Computed values

Compound & Symmetry & System & Theory & Result \\
\hline
CPb$_{3}$ & Pm & ε_[100] = -3.6%, uniaxial & r2SCAN+rVV10 & DOS within ~0.4 eV of E$_{F}$ 0.356 states/eV per atom; total energy per atom referenced to zero strain 2.226 meV atom⁻¹; uniaxial normal stress (compression negative) -0.540 GPa \\
Ru2Co3AgAl6 & P-3m1 & - & PBE & DOS within ~0.4 eV of E$_{F}$ 0.469 states/eV per atom; DOS spin polarization near E$_{F}$ -4.83 %; highest spin moment of any atom 0.558 μB \\
RuCo3Si8 & C2/m & at 1.5 GPa & PBE & DOS within ~0.4 eV of E$_{F}$ 0.429 states/eV per atom \\
Ge$_{4}$NiPt$_{7}$Si$_{4}$ & Pm & - & PBE & DOS within ~0.4 eV of E$_{F}$ 0.291 states/eV per atom \\